DFT results

Compound & Space group & Case & Functional & Remark & Result \\
\hline
orthorhombic La-Ag-Cu compound La2AgCu & Amm2, no. 38 & - & PET-OMat-S (machine-learned potential) & - & volume 26.9 A^3/atom \\
GaAl3Bi4 & P-4m2 & on the lattice of GaAl3Sb4 & r2SCAN & - & mean NN distance 2.670 angstrom; average distance from the Bi site to its 4 nearest neighbors 2.670 angstrom \\
orthorhombic Mn-Ga-Al compound Mn3Ga2Al & Cmmm, no. 65 & - & LDA & - & electronic density of states near the Fermi level (within about 0.2 eV) 0.568 states/eV per atom; spin polarization around the Fermi energy -28.26 %; maximum spin magnetic moment on a single atom 2.411 μ_B \\
trigonal Ta2CN & P-3m1, no. 164 & - & r2SCAN & - & enthalpy of formation -0.69 eV/atom \\
tetragonal zirconium copper silicide (ZrCuSi2) & P4/nmm, no. 129 & - & mBEEF & - & electronic density of states near the Fermi level (within about 0.2 eV) 0.395 states/eV per atom \\
C49 zirconium disilicide & - & -2% biaxial strain in the (001) plane & OFR2 & - & electronic density of states near the Fermi level (within about 0.2 eV) 0.202 states/eV per atom; energy difference ΔE with respect to the unstrained lattice 10.81 meV per atom; average in-plane stress (σxx + σyy)/2 (tensile > 0) -5.406 GPa \\
trigonal Sr-La-Ag-Ga compound SrLaAg2Ga2 & P-3m1, no. 164 & - & r2SCAN & - & ρ 6.400 g/cm³; mean NN distance 2.916 angstrom; cell parameter a 4.685 angstrom; length of lattice vector c 7.940 angstrom; average distance from the Ga site to its 3 nearest neighbors 2.706 angstrom \\
tetragonal cesium magnesium hydride (Cs2MgH4) & I4/mmm, no. 139 & -1.2% biaxial strain in the (100) plane & GLLB-SC & - & calculated Eg^dir 6.591 eV \\
Zr2WGe2Si4 & C222 & - & PET-MAD-S 1.6 (machine-learned potential) & - & Voigt–Reuss–Hill shear modulus 107.7 GPa; Hill-averaged Young's modulus 255.7 GPa; Poisson's ratio (Voigt–Reuss–Hill average) 0.187; longitudinal sound speed in the polycrystalline material 6.205 km/s; polycrystalline shear wave velocity 3.851 km/s; ΘD (elastic) 503.2 K \\
tetragonal Ta-V-Rh compound Ta3VRh4 & I4/mmm, no. 139 & - & PET-OMat-S (machine-learned potential) & - & volume 15.4 A^3/atom \\
cubic sodium silver aluminum fluoride (NaAg2AlF6) & Fm-3m, no. 225 & - & PET-MAD-S 1.6 (machine-learned potential) & without LO-TO splitting & highest Γ-point phonon frequency 620 cm⁻¹ \\
Zn2Al3InO8 & R-3m & - & HSE06 & - & calculated Eg^dir 4.758 eV \\
MgCdZn2S4 & Amm2 & - & r2SCAN & - & ρ 3.601 g/cm³; mean NN distance 2.373 angstrom; cell parameter a 3.959 angstrom; lattice parameter b 9.389 angstrom; length of lattice vector c 9.817 angstrom; average distance from the S site to its 4 nearest neighbors 2.421 angstrom \\
monoclinic GaIn3As2PSb & Cm, no. 8 & - & LDA & - & volume 26.7 A^3/atom \\
tetragonal Ca-La-Ga compound CaLa2Ga & P4mm, no. 99 & - & r2SCAN & - & (ρλ)_ab 20.78 10⁻¹⁶ Ω m²; ρλ along the c-axis 73.39 10⁻¹⁶ Ω m² \\
trigonal ZrV2S3Se3 & P3m1, no. 156 & - & M06-SX & - & magnetic moment 0.23 μ_B/atom \\
rhombohedral scandium gold sulfide (ScAuS2) & R3m, no. 160 & - & r2SCAN & - & directionally averaged hole effective mass (harmonic mean) 0.437 m_0; energy difference ΔE with respect to the R-3m phase 140.0 meV per atom \\
trigonal MgAs2O6 & P-31m, no. 162 & - & r2SCAN-L & - & volume 10.1 A^3/atom \\
ZrNbSe4 & I-4m2 & - & r2SCAN & - & ρλ along the c-axis 67.70 10⁻¹⁶ Ω m² \\
RbKP2F8 & C2 & - & HISS+SOC & - & calculated band gap 6.78 eV \\
scheelite strontium tungstate & - & -1.5% uniaxial strain along [110] & r2SCAN & - & energy difference ΔE with respect to the unstrained lattice 1.150 meV per atom; tension-positive uniaxial stress -1.672 GPa \\
γ-TiCu & P4/nmm, no. 129 & -2.4% biaxial strain in the (100) plane & r2SCAN & without LO-TO splitting & highest Γ-point phonon frequency 322 cm⁻¹ \\
monoclinic indium bismuth selenide (InBiSe4) & P2/c, no. 13 & - & PBEsol & - & electronic density of states near the Fermi level (within about 0.4 eV) 0.143 states/eV per atom \\
Y4AsBi2Sb & Cmmm & - & r2SCAN & - & enthalpy of formation -1.34 eV/atom \\